{"compound": "Si–O bond cleavage by aqueous F⁻ in the low-k organosilicate cluster model Si(CH3)3-OH", "system": "1 M etchant, 3 more waters treated explicitly, associative channel", "method": "PBE0-D3(BJ)/SMD//B3LYP-D4", "remark": "this method missed its lab check; the change with temperature is unreliable", "log10 of the reaction rate per bond in 1/s from the Eyring equation at 80 °C with 1 M etchant": -3.3}
{"compound": "bare W(110)", "system": "reaction Mo(MeCp)(CO)2(NO) → O* + C8H7MoNO2* (Mo(MeCp)(CO)2(NO) = dicarbonyl(methylcyclopentadienyl)(nitrosyl)molybdenum), 1.13 nm² cell, gas at 10 Pa", "method": "transition-state theory on optB88-vdW//r2SCAN+rVV10", "remark": "r2SCAN+rVV10 missed its lab check on sticking probabilities; an upper limit; no saddle was found; the adsorbed molecule has a nearly broken bond", "log10 of the net rate per site in s⁻¹ at 150 °C, ignoring competing reactions": 4.2, "log10 of the net rate per site in s⁻¹ at 250 °C, ignoring competing reactions": 4.2, "log10 of the net rate per site in s⁻¹ at 350 °C, ignoring competing reactions": 4.1, "log10 of the net rate per site in s⁻¹ at 450 °C, ignoring competing reactions": 4.1}
{"compound": "H_i in amorphous Ga2O3", "system": "+1 charge, hydroxyl H on an O linked to Ga at 1.88, 1.94 Å, next O at 1.94 Å from H", "method": "r²SCAN", "remark": "a learned potential made the glass; this method's wavenumbers just missed their lab check", "harmonic wavenumber of the O–H stretching mode [cm-1]": 3538, "length of the O–H bond [angstrom]": 0.976, "H Bader charge [e]": 0.62}
{"compound": "zircon-type ZrSiO4", "system": "complex formed by interstitial H and interstitial H, charge 0, atom: O with 1 Si at 1.62 Å and 2 Zr at 2.23 to 2.29 Å, 1.9 Å from the defect", "method": "r²SCAN", "O Bader charge q (ground state) [e]": -1.49, "Δq_Bader(O) relative to the pristine bulk [e]": -0.01}
{"compound": "OsAl", "space_group": "Pm-3m, #221", "system": "antisite mixing between the sublattices, long-range order parameter S = 0.00, with 1 fully ordered and 0 fully disordered", "method": "LDA on PBEsol geometries", "remark": "run without spin, though such a defect may be magnetic; the lattice partly rebuilt itself on relaxing; a cell changed shape, which a film might not allow", "electronic density of states at the Fermi energy, N(EF) [states/(eV atom)]": 0.59, "ΔE per atom with respect to the ideal crystal [eV/atom]": 0.239}
{"compound": "ZrF4 + SiH4 → Zr(SiH3)F3 + HF (silylation, gas phase)", "method": "ωB97X-D3(BJ)", "singlet TS entropy relative to isolated reactants (T = 298 K, p = 1 bar) [J/(mol K)]": -118.4, "ΔZPVE from the separated reactants to the singlet TS [kJ/mol]": -0.1}
{"compound": "HfO2 (Pca2₁)", "system": "(011) film, biaxial strain ε = -1%, uniform switching, oxygen passing through the cation planes via the Pbcm structure", "method": "r2SCAN+rVV10", "remark": "not checked against measurements", "switching barrier Eb [meV per formula unit]": 168.5, "half the switched polarization along c [μC/cm²]": 67.2, "projection of the spontaneous electric polarisation onto the film normal [μC/cm²]": 47.9}
{"compound": "ZrCo2Si2", "space_group": "I4/mmm, #139", "system": "r²SCAN geometry", "method": "LAK + Boltzmann transport with a constant mean free path", "remark": "not checked against measurements", "orbital contribution to the transverse MR ratio (3-axis avg., B·λ = 100 T·nm) [%]": 0.82, "orbital contribution to the transverse MR ratio (3-axis avg., B·λ = 1000 T·nm) [%]": 29, "orbital Δρ/ρ (B ∥ I, three-axis average, Bℓ = 100 T nm) [%]": 0.32, "orbital Δρ/ρ (B ∥ I, three-axis average, Bℓ = 1000 T nm) [%]": 9.3}
{"compound": "gaseous IrF4", "system": "name: iridium tetrafluoride", "method": "ωB97M-V//ωB97X-D3(BJ)", "Ir 5d character of the orbital vacated on vertical ionization [%]": 73, "Ir 6s character of the orbital vacated on vertical ionization [%]": 20, "F 2p character of the orbital vacated on vertical ionization [%]": 6, "root-mean-square (RMS) radius of the orbital from which the electron is removed in vertical ionization [angstrom]": 1.2}
{"compound": "gas-phase dissociative ionization e⁻ + Zn(NHtBu) → Zn + NHtBu⁺ (rearranged) + 2 e⁻", "method": "r2SCAN-D4//ωB97X-D3(BJ)", "remark": "not checked against measurements", "thermodynamic threshold (T = 0 K) [eV]": 5.90}
{"compound": "hydroxylated α-Al2O3(0001), with 15.3 bridging OH per nm²", "system": "reaction O-H* + HfCl4 → O-HfCl3* + HCl (first ligand exchange), 1.37 nm² cell", "method": "ωB97M-V//r2SCAN+rVV10", "remark": "not checked against measurements; other bonds change too", "reaction energy ΔE, separated reactants → separated products [eV]": -1.93, "ΔE_rxn from the separated reactants to the adsorbed products, prior to desorption [eV]": -2.50, "desorption energy of the gaseous product [eV]": 0.57}
{"compound": "AlN with 16.7% cation-site La doping in the layered-hexagonal (h-BN-type) phase, layers held planar", "system": "Al40La8N48 SQS supercell, one configuration, coherent with wurtzite (0001) at +3% biaxial strain", "method": "LDA", "remark": "the same calculation in HSE06 missed its lab check", "calculated E_gap (counting any defect levels) [eV]": 2.07}
{"compound": "a-Si3N4 with 4.3 NH2/nm² and 4.3 NH/nm²", "system": "tetrakis(dimethylamido)molybdenum adsorbed on a full inhibitor layer of acetic acid (bound by AcOH + NH2* → C2H3O2* + NH3; 4.3 per nm²), less one molecule per cell,, A = 1.16 nm² per cell", "method": "HSE06-D3(BJ)//r2SCAN+rVV10", "remark": "not checked against measurements; one patch of a glass that a learned potential made; the slab has a lower form", "adsorption energy for molecular (undissociated) adsorption, negative if favourable [eV]": -0.85}
{"compound": "(Al, V) co-doped monoclinic ZrO2 (P21/c) with 6.25% Al and 6.25% V on the cation sites", "system": "stress-free, Zr28Al2V2O64 SQS supercell, one configuration", "method": "LDA", "mean static k value at fixed strain": 22.4, "lowest eigenvalue of the clamped static dielectric tensor": 16.8, "intermediate principal value of the clamped static dielectric tensor": 24.7, "largest principal static εr at constant strain": 25.6}
{"compound": "the aqueous cleavage of the Ti-N bond of Ti(OH)3-NH2 (a cluster model of the oxidised surface of a nitride of Ti) by HCl", "system": "3 further explicit waters, etchant at 1 mol/L, its parts already together, a path on which the metal first binds the new group", "method": "LC-ωPBE-D3(BJ)/SMD//B3LYP-D4", "remark": "this method missed its lab check; includes the metal's uptake of water; the metal may hold too few waters", "complexation free energy at 25 °C (reactant complex minus separated reactants) [kJ/mol]": -52.1, "Gibbs free energy of the first transition state (Ti-Cl bond formation) relative to the separated reactants at 25 °C [kJ/mol]": 69.2, "relative Gibbs energy of intermediate 1 (bond intact, new group other than H2O on the metal center, 25 °C, separated reactants = 0) [kJ/mol]": 48.7, "relative Gibbs energy of TS2 (2 H transfers, 25 °C, separated reactants = 0) [kJ/mol]": 57.3, "Gibbs energy of the 2nd intermediate with respect to the infinitely separated reactants at 25 °C (bond retained, new group other than water coordinated to the metal) [kJ/mol]": -44.3, "Gibbs free energy of TS3 (Ti-N bond cleavage) relative to the separated reactants at 25 °C [kJ/mol]": -6.0}
{"compound": "amorphous In-Ga-Zn-O (In:Ga:Zn = 4:2:3)", "system": "H atom (neighbours In at 1.84 Å (which has 5 O), Ga at 1.87 Å (4 O); nearest O at 2.43 and 2.47 Å; H at 2.16 Å) at an O vacancy holding two H (charge 0; as two H on metals; the missing O was bonded to 3 In and 1 Zn; nearest metals Zn at 2.1 Å, In at 2.2 Å, In at 2.3 Å, In at 2.5 Å and Zn at 3.1 Å)", "method": "r²SCAN", "remark": "such values missed their lab check, which had only other elements; a learned potential made the glass; the sign means little, as η is near 1", "²H quadrupole coupling constant C_Q [MHz]": 0.033, "asymmetry parameter of the nuclear quadrupole interaction": 0.90}